Computed values

When Rb2SI4 (I4/mmm) (on the lattice of Rb2SBr4) is calculated with DFT (r2SCAN), the theoretical direct gap Eg,dir is 1.654 eV.

We ran SOGGA on C10H10Br6IN2P (C2/m) and found that its me* is 0.75 m0.

When Pd3TeSSe4 (No. 156) is calculated with r2SCAN+D3(BJ), the formation energy per atom is -0.31 eV atom⁻¹.

When In4NAs3 (P3m1) is calculated with DFT (r2SCAN), the bulk modulus K is 65 GPa.

We ran DFT-LDA on BiCuSr (No. 129) and found that its GH is 26.11 GPa, its Young's modulus (Voigt–Reuss–Hill average) is 67.18 GPa, its elastic tensor component C11 is 95.31 GPa, its elastic tensor component C12 is 29.00 GPa, its elastic tensor component C13 is 34.87 GPa and its elastic tensor component C33 is 83.98 GPa.

We ran CAM-B3LYP on KFr2I3 (No. 164) (ordered P3m1 structure with 33% unlike-atom pairs) (remark: doubtful: it includes the strain energy of another functional's geometry) and found that its ΔE relative to the P-3m1 ordered structure (33% unlike pairs) is 0.016 meV per atom.

We ran DFT (r2SCAN) on Mg7S5Se2 (No. 166) and found that its V/N is 18.3 Å³/atom.

We ran DFT-LDA on PtZrSe2Te2 (No. 164) (remark: doubtful: it includes the strain energy of another functional's geometry) and found that its formation energy per atom is -0.84 eV atom⁻¹.